Ge(110), with one H on each top Ge atom, etch step (*Ge)(*GeH)2Ge• + CCl4(g) → (*Ge)(*GeH)2GeCl + CCl3(g) (the dangling bond taking Cl from CCl4), 1.36 nm² cell by transition-state theory on RPBE//r2SCAN+rVV10 (remark: r2SCAN+rVV10 missed its lab check on barriers; semilocal DFT tends to lower or remove radicals' barriers) -> log10 of the forward rate per vacant site (s⁻¹) from the gas at a reactant partial pressure of 1 Torr and 25 °C -3.0, log10 of the forward rate per vacant site (s⁻¹) from the gas at a reactant partial pressure of 1 Torr and 250 °C -0.9, log10 of the forward rate per vacant site (s⁻¹) from the gas at a reactant partial pressure of 1 Torr and 600 °C 0.5
bare α-quartz SiO2(0001) closed by siloxane bridges, etch step (*O)3SiF + HF(g) → (*O)2SiF2 + *OH (HF breaking the Si-O back bond; once the site has reacted with 1 HF), 1.44 nm² surface cell by transition-state theory on HSE06-D3(BJ)//r2SCAN+rVV10 with a CCSD(T) cluster correction (remark: r2SCAN+rVV10 missed its lab check on barriers) -> log10 of the forward rate per vacant site (s⁻¹) from the gas at a reactant partial pressure of 1 Torr and 25 °C -15.4, log10 of the forward rate per vacant site (s⁻¹) from the gas at a reactant partial pressure of 1 Torr and 250 °C -7.8, log10 of the forward rate per vacant site (s⁻¹) from the gas at a reactant partial pressure of 1 Torr and 600 °C -3.6, log10 of the rate constant in s⁻¹ for passage from the adsorbed state through the TS at 25 °C -9.9, log10 of the rate constant in s⁻¹ for passage from the adsorbed state through the TS at 250 °C -0.7
β-phase Si3N4(0001) with surface group densities of 6.0 nm⁻² (NH2) and 6.0 nm⁻² (NH), reaction N-SiH2(NEt2)* + NH2 → N-SiH(NH2)(NEt2)* + H (ligand's substitution by a radical; following N-H* + SiH2(NEt2)2 → N-SiH2(NEt2)* + HNEt2; the grafted Si is bonded to one NH of the surface), 1.50 nm² surface cell by transition-state theory on HSE06-D3(BJ)//r2SCAN+rVV10 with a CCSD(T) cluster correction (remark: not checked against measurements; a barrierless path may exist; a higher saddle may lie on the way; a lower path may exist) -> log10 of the rate in s⁻¹ per unoccupied site for gas-phase reactant at 1 Torr crossing the barrier at 100 °C -1.5, log10 of the rate in s⁻¹ per unoccupied site for gas-phase reactant at 1 Torr crossing the barrier at 200 °C -0.6, log10 of the rate in s⁻¹ per unoccupied site for gas-phase reactant at 1 Torr crossing the barrier at 300 °C -0.1, log10 of the rate in s⁻¹ per unoccupied site for gas-phase reactant at 1 Torr crossing the barrier at 400 °C 0.3